First-principles data

Compound & Symmetry & System & Functional & Mean distance to the nearest neighbour [Å] & Distance between the film's outermost nuclei [Å] & Shortest distance between two atoms [Å] \\
\hline
Cu$_{2}$FeAlO$_{4}$ (11$\bar{2}$0) & P$\bar{3}$m1 & thickness t = 7.0 Å & r²SCAN & 1.836 & 6.031 & 1.765 \\
Ti$_{4}$IrAu (110) & P4/mmm & thickness t = 6.4 Å & r²SCAN & 2.666 & 4.416 & 2.576 \\